Within DFT-PBEsol, MgAg2SnTe2Se2 (space group #42) is found to have an energy relative to the composition-weighted average of MgAg2SnTe4 and MgAg2SnSe4 in their I-42m forms of 10.70 meV atom⁻¹.
Within HSE12s, MgAg2SnTeSe3 (space group #8) (remark: doubtful: it includes the strain energy of another functional's geometry) is found to have an energy relative to the composition-weighted average of MgAg2SnTe4 and MgAg2SnSe4 in their I-42m forms of 6.678 meV atom⁻¹.